Simulation summary

* HCOOH* → CHOH* + O* on Cp-precovered Ru(0001) (1.3 Cp/nm²), 1.59 nm² cell: harmonic transition-state theory on optB88-vdW//rev-vdW-DF2 (remark: the same calculation in rev-vdW-DF2 missed its lab check on clean surfaces' barriers; an adsorbed state may be short-lived) log10 of the backward rate constant in site⁻¹ s⁻¹ at 300 °C and unit coverages 1.3
* Na-Ga codoped zincblende ZnO with 16.7% and 16.7% of the cations replaced, respectively, stress-free, one quasi-random Zn32Na8Ga8O48 cell: r²SCAN+rVV10 (remark: not checked against measurements) unit-cell edge length a 4.592 Å
* bare wurtzite ZnO(10-10) surface, Ge atom (in GeH3; bonded to 3 H, and to O of the surface) of reacted GeH4 (split into GeH3 (on O) and H (on Zn)), coverage 0.75 per nm²: r²SCAN ΔSCF on r²SCAN+rVV10 geometries (remark: its lab check passed, but had no case like this; a 3p hole stands in for the 3d one; other products may be lower) Ge 3d5/2 core-level binding energy (CLBE, from the surface's pre-adsorption vacuum level, aligned to one measured peak) 36.51 eV
* indium gallium oxide (amorphous, 3 In per 1 Ga), O atom (bonded to 3 In and 1 Ga; 3.03 Å from the defect) at an O vacancy (charge 0; the missing O was bonded to 4 In; nearest metals In at 1.5 Å, In at 2.2 Å, In at 2.2 Å, In at 2.5 Å and In at 3.7 Å): r2SCAN (remark: such values missed their lab check; a learned potential made the glass) nuclear quadrupole coupling constant C_Q of ¹⁷O -2.94 MHz, ηQ 0.55
* amorphous GeSe2 network, reaction Ge-Se + HCl → Ge-Cl + H-Se of one molecule with one Ge-Se bond, at one 2.38 Å bond picked as typical, with the attacked Ge bonded to 4 Se, and the leaving Se to 2 Ge at an angle of 80° to the bond, with the molecule beside it, before it reacts: r²SCAN+rVV10 (remark: a learned potential made the glass) Ge···Se separation of the attacked centre and the leaving atom 2.38 Å, separation between the Ge under attack and the incoming molecule's Cl 3.97 Å, distance between the Cl of the molecule and the transferred H 1.30 Å, leaving Se–transferred H separation 5.39 Å
* Ir_3/α-Al2O3(0001) (fluorinated surface, 15.3 bridging F nm⁻²), unreacted with the surface: PBEsol (remark: the same calculation in r2SCAN+rVV10 missed its lab check) relative energy of the upright or heaped isomer with respect to the flat-lying isomer -0.21 eV
* indium gallium oxide (amorphous, 1 In per 5 Ga), O atom (bonded to 3 Ga; 3.12 Å from the defect) at an O vacancy (charge 0; the missing O was bonded to 3 Ga; nearest metals Ga at 1.5 Å, Ga at 1.6 Å, Ga at 2.1 Å, Ga at 3.3 Å and Ga at 3.4 Å): r2SCAN (remark: such values missed their lab check; a learned potential made the glass) nuclear quadrupole coupling constant C_Q of ¹⁷O 5.52 MHz, ηQ 0.63
* cubic BAs (space group F-43m), vacancy–arsenic complex (Vac_B–As_B), in its lowest form at each charge: DD-r²SCAN (remark: the spin is unsure; not checked against measurements) lowest principal value of the defect elastic dipole, q = +1, Fermi energy at the valence-band maximum (expansion positive) 10.2 eV, intermediate principal double-force moment of the defect (elastic dipole, positive = expansive), charge +1, Fermi level at the top of the valence band 10.3 eV, maximum principal elastic dipole, charge +1, EF − E_VBM = 0 (positive for expansion) 18.8 eV
* (0001) surface of β-Si3N4 covered with NH2 (6.0 nm⁻²) and NH (6.0 nm⁻²), reaction Ta-N-H* + BCl3 → Ta-N-BCl2* + HCl (next cycle's ligand exchange; following N-H* + TaCl5 → N-TaCl4* + HCl and then N-TaCl4* + NH3 → N-TaCl3(NH2)* + HCl and then N-TaCl3(NH2)* + NH3 → N-TaCl2(NH2)2* + HCl and then N-TaCl2(NH2)2* + NH3 → N-TaCl(NH2)3* + HCl and then N-TaCl(NH2)3* + NH3 → N-Ta(NH2)4* + HCl; the grafted Ta is bonded to one NH of the surface), 1.50 nm² cell: r²SCAN+rVV10 ΔZPE (adsorbed reactants → transition state) -0.07 eV, zero-point energy of the transition state relative to that of the isolated reactants -0.04 eV, zero-point energy correction to the adsorption energy before reaction 0.03 eV, ΔE_ZPE of reaction, separated products minus separated reactants -0.09 eV
* gallium zinc oxide (amorphous, 2 Ga per 1 Zn), H atom (neighbours Ga at 1.59 Å (which has 3 O), Zn at 1.92 Å (4 O); nearest O at 2.54 and 2.72 Å) at an O vacancy holding one H (charge +1; as H on metal; the missing O was bonded to 2 Ga and 1 Zn; nearest metals Ga at 1.7 Å, Zn at 2.0 Å, Ga at 2.5 Å, Zn at 2.9 Å and Ga at 3.1 Å): HSE06 on r²SCAN geometries (remark: such values missed their lab check, which had only other elements; a learned potential made the glass; includes a lasting rearrangement of the glass) ²H quadrupole coupling C_Q (eQV_zz/h) 0.075 MHz, ηQ 0.26
* clean copper (111) surface, reaction F* + SiMe3* → SiMe3F (ligand's removal by a reducing agent's fragment; following SiMe3F → SiMe3* + F*; the grafted Si is bonded to three Cu of the surface), 0.88 nm² cell: RPBE//r²SCAN+rVV10 (remark: not checked against measurements) activation energy 0.62 eV, reverse barrier from the adsorbed products 2.19 eV
* non-crystalline In–Ga–Zn oxide with [In]:[Ga]:[Zn] = 1:2:1, O atom (bonded to 2 Ga and 1 Zn; to 1 In, 2 Ga and 1 Zn without the defect; 2.82 Å from the defect) at an O vacancy holding one H (charge +1; as H on metal; the missing O was bonded to 1 In and 2 Ga; nearest metals Ga at 1.8 Å, Ga at 2.2 Å, In at 3.3 Å, In at 3.4 Å and Ga at 3.5 Å): HSE06 on r²SCAN geometries (remark: such values missed their lab check; a learned potential made the glass) nuclear quadrupole coupling constant C_Q of ¹⁷O 3.67 MHz